{"compound": "(100)-oriented orthorhombic NiIn2 surface", "space_group": "Fddd, #70", "system": "7.9 Å thick film", "method": "r2SCAN", "work function [eV]": 4.1}
{"compound": "orthorhombic MgCd2Ga", "space_group": "Cmcm, #63", "method": "M06-SX", "theoretical band gap [eV]": 0.0}